First-principles data

Calculations on CsYHg₄ [P6/mmm, no. 191] with DFT-PBEsol yield a ρ(300 K) of 81.5 micro-ohm cm.